First-principles data

## gas-phase reaction Hf(SiH3)(OMe)3 → Hf(OMe)3 + SiH3
PBE0-D3(BJ) results
remark: not checked against measurements
bond dissociation enthalpy at 298 K: 272.1 kJ/mol
reaction entropy at 298 K and 1 bar: 182 J/(mol K)

## CH2CH on Si-terminated C54-TiSi2(111)
rev-vdW-DF2 results
net Bader charge on the adsorbate: -1.40 e
work function change on adsorption (one adsorbate per 1.36 nm²): -0.18 eV
highest harmonic wavenumber of the adsorbate: 3056 cm-1

## clean wurtzite ZnO(10-10) surface, reaction HfCl3* → HfCl2* + Cl* (further dissociation; following HfCl4 → HfCl3* + Cl*; the grafted Hf is bonded to three O of the surface), surface cell area 1.34 nm²
ωB97M-V//r²SCAN+rVV10 results
remark: not checked against measurements
activation barrier: 0.06 eV
reverse barrier: 0.50 eV

## gaseous CoI(CO)⁻, doublet, anion of: carbonyliodocobalt
ωB97X-D3(BJ) results
Co-I distance: 2.485 Å
Co-C distance: 1.689 Å
C-Co-I angle: 180 degrees

## fully strained (unrelaxed in-plane) epitaxial W layer on Rh(110)
rev-vdW-DF2 results
remark: the same calculation in r2SCAN+rVV10 missed its lab check on wetting
energy per atom to add monolayer 1 from the unstrained bulk metal (negative if it wets): 0.32 eV
energy per atom to add monolayer 2 from the unstrained bulk metal: 0.39 eV
energy per atom to add monolayer 3 from the unstrained bulk metal: 0.36 eV
change in surface energy from the first monolayer, against the bulk metal: 0.51 J/m²
binding energy per atom of the first monolayer against free atoms (positive if bound): 8.41 eV
energy per atom to bury the first monolayer under the substrate's top layer: -0.96 eV

## gas-phase ion-pair formation e⁻ + LaMeCl2 → LaMeCl⁺ + Cl⁻ + e⁻
PBE0-D3(BJ)//ωB97X-D3(BJ) results
remark: not checked against measurements
thermochemical threshold energy at 0 K: 7.30 eV

## monoclinic HfO2 in P21/c, Mo on Hf's site, net spin 2 μB at charge 0 and 3 μB at charge -1
DFT (r2SCAN) results
remark: the host also self-traps holes; such values missed their lab check
emission width at 0 K (hole capture at charge -1): 0.50 eV

## [Ru(C7H3NO4)(H2O)3]⁺(aq), distorted octahedral, doublet, ligand bound by 2 carboxyl O and 1 ring N; ligand, in any protonation state: dipicolinate
B3LYP-D4/C-PCM with no outer waters results
O-H bond length of the most positive H: 0.974 Å
zero-point energy: 454.9 kJ/mol
coordination number of Ru: 6

## beta-Si3N4 in P63/m, O on N's site next to a vacancy of N, charge +1, spin 1/2, on the N site with 3 Si at a mean 1.73 Å and the N site with 3 Si at a mean 1.74 Å, about Cs symmetry, nucleus: N with 3 Si at 1.71 to 1.75 Å, 3.6 Å from the atom with the most spin, mean of 2 alike
hybrid DFT (HSE06) results
remark: this charge is never the stable one
principal ¹⁴N hyperfine value (smallest in size): 6.41 MHz
principal ¹⁴N hyperfine value (middle in size): 6.52 MHz
principal ¹⁴N hyperfine value (largest in size): 10.1 MHz
core-polarization part of the isotropic ¹⁴N hyperfine coupling: -0.94 MHz

## reaction [MoOF(OH)3]⁻ + H2O ⇌ [MoOF(OH)4]²⁻ + H⁺ in aqueous solution
r²SCAN-D4/SMD//B3LYP-D4 with no outer waters and a literature proton hydration energy results
remark: the same calculation in ωB97M-V/SMD missed its lab check; the method's mean absolute error on like measurements is 4.0 log units
pKa at 25 °C: 18.9

## amorphous InGaZnO4 (cooled at 270 K/ps), 14 O atoms (those within 4 Å of the defect) at an O vacancy (charge +2; the missing O was bonded to 3 In and 1 Zn; nearest metals In at 1.8 Å, Zn at 2.2 Å, In at 2.4 Å, In at 2.6 Å and Zn at 3.3 Å)
DFT (r2SCAN) results
remark: not checked against measurements; a learned potential made the glass; includes a lasting rearrangement of the glass; without the cell's charged background, about 0.2 eV higher per unit of positive charge
mean initial-state O 1s binding-energy shift (relative to the same atoms without the defect): 0.21 eV

## indium-doped wurtzite GaN (33.3% of cation sites), Ga32In16N48 SQS (one configuration), (0001) film strained biaxially by +2%, homogeneous +P to -P or reverse switching through the layered hexagonal structure
HSE06 on r²SCAN+rVV10 geometries results
calculated band gap (at the transition state): 2.17 eV

## a-SiO2 surface at a coverage of 4.1 OH/nm², band of the symmetric C-H stretch of CH3 bonded to C (3 modes per cell) at the reacting site before the step O-H* + O-Hf(NEtMe)3* → (O)2Hf(NEtMe)2* + HNEtMe (earlier: Hf(NEtMe)4 binds at O-H and loses NEtMe as HNEtMe), 1.5 nm² supercell
r²SCAN+rVV10 results
remark: such values missed their lab check in r2SCAN+rVV10; one small patch, and a learned potential made the glass
harmonic wavenumber (intensity-weighted mean): 3004 cm-1
anharmonic wavenumber (Morse estimate): 2876 cm-1
harmonic wavenumber with D in place of H: 2162 cm-1

## bare Ru(0001), C atom (bonded to F and 2 C, and to Ru of the surface; C-F 1.41 Å, C-C 1.44 to 1.47 Å, C-surface Ru 2.14 Å) of intact adsorbed hexafluorobutadiene, coverage 0.99 per nm²
RPBE ΔSCF on r²SCAN+rVV10 geometries results
remark: not checked against measurements
core-level C 1s binding-energy shift (relative to C bonded to 2 C and F in gaseous C4F6, after adding the adsorbate-free surface's work function): -2.90 eV

## elementary step PH* → H* + P* on the Ru/Si-terminated (110) surface of RuSi in the CsCl structure
rev-vdW-DF2 results
remark: not checked against measurements
reaction energy (each species adsorbed separately): -0.15 eV

## gas-phase dissociation GeCp(OH) → Ge(OH) + Cp
CCSD(T)//ωB97X-D3(BJ) results
remark: not checked against measurements
bond dissociation energy at 0 K: 2.84 eV

## •C≡Si_3 centre near the polar-face 4H-SiC/SiO2 interface, 0.8 Å into the 4H-SiC from interface 2, the C face, (000-1), of 4H-SiC against SiO2, total charge 0, reaction: C-H + HCl → C-Cl + H2
DFT (r2SCAN) results
remark: one path at one site in one model; not checked against measurements
energy of the initial state relative to the neutral passivated site alone and HCl in the gas: 0.21 eV
energy of the transition state relative to the neutral passivated site alone and HCl in the gas: 6.43 eV
energy of the final state relative to the neutral passivated site alone and HCl in the gas: 2.62 eV
reaction energy from separated reactants to separated products: 2.56 eV

## the gas-phase reaction Mn(MeCp)2 → Mn(MeCp) + MeCp
a collision-limit estimate on r²SCAN-D4//PBE0-D3(BJ) results
remark: not checked against measurements; a ground state's spin is unsure
log10 of an upper bound on the high-pressure rate constant in s⁻¹ (200 °C): -9.9
log10 of an upper bound on the high-pressure rate constant in s⁻¹ (300 °C): -4.3
log10 of an upper bound on the high-pressure rate constant in s⁻¹ (400 °C): -0.4

## gallium arsenide, Li incorporated on the Ga sublattice, defects of charge -2 at 1 × 10²⁰ cm⁻³, no scattering by free electrons or holes
r²SCAN + T-matrix and Boltzmann transport results
remark: this method missed its lab check on dopants that give free carriers; the change in the bonds probably reaches beyond the atoms calculated
lattice thermal conductivity at 300 K (with only the defect's mass change): 34.7 W/(m K)

## a-Al2O3 with OH coverage of 7.2 nm⁻², Cl atom (bonded to In, and to Al of the surface) of intact adsorbed InCl3, surface concentration Γ = 0.90 nm⁻²
r²SCAN+rVV10 results
remark: one small patch, and a learned potential made the glass; the surface is metastable, as it has a lower form; a bond of the surface opens
bond length Cl-In: 2.66 Å
bond length Cl-Al (to the surface): 2.31 Å
height above the adsorbate-free surface's top heavy atom: 0.3 Å

## gaseous HfH(vinyl)3, name: hydridotrivinylhafnium
ωB97X-D3(BJ) results
zero-point energy: 3.524 eV

## oxygen vacancy in amorphous indium–gallium–zinc oxide (In:Ga:Zn atomic ratio 1:1:2), realization no. 4 of the 162-atom cell
DFT (r2SCAN) results
remark: a learned potential made the glass; not checked against measurements; corrected for the glass's own relaxation
long-range migration barrier from the deepest site (charge +2): 1.09 eV

## near-interface V_O in a SiO2/Si3N4 stack, 4.1 Å deep in the a-SiO2 layer measured from interface 2, bonded to 2 Si
HISS results
remark: one site in one model; a metastable level in HSE06; the same calculation in HSE06 missed its lab check
transition level above valence band of amorphous Si3N4 (+1/0): 2.66 eV

## hydrogenated silicon nitride glass (SiN:H, H atomic fraction 20%) represented by Si44N62H26, reaction Si-H + H2O → Si-OH + H2 of one molecule with one Si-H bond, scissile bond 1.48 Å, one site picked for low product energy, Si reaction center bound to 1 H and 3 N, departing H bound to 1 Si
r²SCAN on r²SCAN+rVV10 geometries results
remark: barely checked against measurements; the glass is a bond-switching model; probably about 0.2 eV too low, to judge by coupled cluster on molecules
transition-state energy (relative to the free gas and the empty glass): 1.44 eV
activation barrier (from the molecule's lowest state beside the bond): 1.94 eV

## otherwise clean Si(001)-2×1 in which one Ga atom replaces the first atom's dimer partner, reaction Cl* + H* → HCl(g) (recombinative desorption) at neighbouring atoms of two dimers in one row (Si-Cl and Si-H), surface cell area 2.36 nm²
transition-state theory on rev-vdW-DF2//r²SCAN+rVV10 results
remark: r2SCAN+rVV10 missed its lab check on barriers; the products lie above the transition state
log10 of the rate constant of crossing the barrier in s⁻¹ (400 °C): -4.0
log10 of the rate constant of crossing the barrier in s⁻¹ (600 °C): 0.1
log10 of the rate constant of crossing the barrier in s⁻¹ (800 °C): 2.6
log10 of the rate constant of crossing the barrier in s⁻¹ (1000 °C): 4.4

## polar orthorhombic (Pca21) ZrO2 with Ba on 6.25% of the cation sites and compensating vacancies on 3.12% of the O sites, σ = 0, single SQS configuration, Zr30Ba2O62
DFT (r2SCAN) results
mean static permittivity (at fixed strain): 27.2
static permittivity along the long axis a (at fixed strain): 23.9
static permittivity along b (at fixed strain): 27.0
static permittivity along the polar axis c (at fixed strain): 30.6

## platinum (111) surface with adsorbed CH3C, 1.29 nm² surface supercell
r²SCAN+rVV10//rev-vdW-DF2 results
mean formation energy per adsorbate (0.8 per nm², against CH4(g) and H2(g)): 0.79 eV
mean formation energy per adsorbate (3.1 per nm², against CH4(g) and H2(g)): 0.94 eV
mean formation energy per adsorbate (4.7 per nm², against CH4(g) and H2(g)): 1.09 eV
mean formation energy per adsorbate (6.2 per nm², against CH4(g) and H2(g)): 1.30 eV
mean formation energy per adsorbate (7.8 per nm², against CH4(g) and H2(g)): 1.52 eV
mean formation energy per adsorbate (8.6 per nm², against CH4(g) and H2(g)): 1.65 eV

## β-gallium oxide, As incorporated on the Ga sublattice, octahedral Ga site, neutral charge state, defect concentration 1 × 10²⁰ cm⁻³, T = 300 K, RTA
PBEsol (partly with r²SCAN force constants) + T-matrix and Boltzmann transport results
remark: the same calculation in r2SCAN missed its lab check
phonon frequency (below which 50% of the heat is carried): 2.1 THz
phonon mean free path (below which 50% of the heat is carried): 79 nm

## H-transfer step from adsorbed Ir(CH2CHCH2)3 to the Ir(211) surface, Ir(CH2CHCH2)3* → Ir(CH2CHCH2)2(CH2CHCH)* + H*
optB88-vdW//rev-vdW-DF2 results
remark: this method puts whole depositions too far uphill
reaction energy (each species adsorbed separately): -0.76 eV

## bare Co(0001) surface, ordered monolayer of the alkyne C10H18 (R-C≡CH → RCC* + ½ H2, R = octyl), 5.44 molecules per square nanometre, with 2 in the computational cell
BEEF-vdW on rev-vdW-DF2 geometries results
remark: this kind of calculation missed its lab check; such changes were mostly too negative
change in work function on coating: -1.24 eV

## cubic copper in Fm-3m, #225, freestanding 1.86-nm-thick (111)-oriented thin film, thickness 9 ML, temperature 300 K, current direction [1-21]
PBEsol on rescaled r²SCAN geometries results
remark: not checked against measurements
ballistic conductance per width (Fermi level shifted by -0.2 eV): 26.2 G₀/nm
ballistic conductance per width (Fermi level shifted by -0.1 eV): 26.3 G₀/nm
ballistic conductance per width (Fermi level shifted by +0.1 eV): 26.8 G₀/nm
ballistic conductance per width (Fermi level shifted by +0.2 eV): 27.1 G₀/nm

## hydrolytic cleavage of the germanium–silicon bond of the SiGe model compound GeH2(OH)-SiH3 by H2O in an aqueous medium, in pure water, 3 extra waters treated explicitly, direct reaction without adduct formation, not the most favorable pathway found
ωB97M-V/SMD//B3LYP-D4 results
remark: this method missed its lab check; ωB97M-V's barriers for Ge and SiGe are far above those from measured etch rates
Gibbs energy barrier at 25 °C (largest rise from the reactants or any minimum reached first): 171.2 kJ/mol